DFT results

We ran DFT (r2SCAN) on erbium rhodium boride [P42/nmc, No. 137] and found that its density is 9.97 g/cm³, its energy above competing phases is 16 meV/atom and its states at Fermi level is 0.46 per eV per atom.

We ran VASP (PBEsol with hybrid band edges) on silicon containing 10^15 boron atoms per cm³ and grown at 850 °C (remark: an upper limit) and found that its log10 of the compensating charge per cm³ is 12.

When CaMnCuP2 [P3m1, No. 156] is calculated with r²SCAN+rVV10, the net magnetic moment is 0.00 μB/atom.

We ran B3LYP-D3(BJ) saddle energies with OrbMol vibrations in transition-state theory and a hole-coating simulation on B(C(C(F)(F)F)C(F)(F)F)(N(C)CC(F)(F)F)2, 450 °C and found that its log10 of the exposure that coats the hole, in Pa·s is 8.07 and its log10 of the slower surface's coated share is -2.51.

When a (100) slab of LiRhBi [Pnma, No. 62] is calculated with r²SCAN+rVV10, the work function is 3.33 eV.

We ran hybrid DFT (HSE06) on TlScO2 [R-3m, No. 166] and found that its calculated least direct gap is 1.74 eV.

When Nb3NiSi3 [Immm, No. 71] is calculated with DFT (r2SCAN), the energy above competing phases is 35 meV/atom and the states at Fermi level is 0.19 per eV per atom.

We ran hybrid DFT (HSE06) on HfGeN2 [R3m] and found that its calculated band gap is 1.56 eV.

When Na2Th4P5 [P-3m1, No. 164] is calculated with r²SCAN+rVV10, the density is 6.93 g/cm³, the energy above competing phases is 20 meV/atom, the cohesive energy is 5.52 eV/atom and the states at Fermi level is 0.39 per eV per atom.

We ran DFT (r2SCAN) on YPt2TlP2 [P-3m1, No. 164] and found that its net magnetic moment is 0.00 μB/atom.

We ran DFT (r2SCAN) on RhOF [P213] and found that its density is 7.44 g/cm³ and its cohesive energy is 4.29 eV/atom.

When NaAg [Fd-3m] is calculated with r²SCAN+rVV10, the density is 5.36 g/cm³, the cohesive energy is 2.11 eV/atom and the states at Fermi level is 0.272 per eV per atom.

When Rb3RaH5 [P-3m1] (species: H2) is calculated with DFT (r2SCAN), the energy to give off H2 is 1.03 eV per molecule and the mass that the first step gives off as H2 is 0.62 %.

We ran our DFT code (r²SCAN, Freysoldt) on Al40Ga6In2N48 doped with germanium and found that its (+/−) depth is 0.111 eV, its correlation energy U is -0.122 eV and its optical ionisation energy is 1.71 eV.

When a (001) slab of Ti2AlSi3 [Amm2, No. 38] is calculated with DFT (r2SCAN), the adsorption energy of whole H2 in r2SCAN is -0.30 eV.

We ran r²SCAN+rVV10 on a (011) slab of TiNb2SnH2 [Ama2, No. 40] and found that its surface energy is 1.80 J/m2.